First-principles data

Q: What does r2SCAN+U give for FeMoO₄ (space group I4̄m2, no. 119)?
A: The ρ is 2.26 g/cm^3 and the decomposition energy ΔE_d (compound minus competing phases) is 88 meV/atom.
When FeMoO4 (β (MnMoO4 type, monoclinic), C2/m) is measured, the density is 4.368 g/cm³ (X-ray density).

Q: What does r2SCAN+rVV10 give for Cs₃Ru₂Cl₉ (space group P6₃/mmc, no. 194)?
A: The ρ is 3.95 g/cm^3, the decomposition energy ΔE_d (compound minus competing phases) is -11 meV/atom and the cohesive energy (E_coh) is 3.54 eV atom⁻¹.

Task: estimate the PBE result for KZrH₅ (space group P4/n, no. 85) (treated as non-magnetic).
Answer: ρ 2.88 g/cm^3 and cohesive energy (E_coh) 2.95 eV atom⁻¹

Task: estimate the r2SCAN result for Bi₂O₂Te (space group I4/mmm, no. 139).
Answer: ρ 9.43 g/cm^3, decomposition energy ΔE_d (compound minus competing phases) -7 meV/atom and cohesive energy (E_coh) 3.46 eV atom⁻¹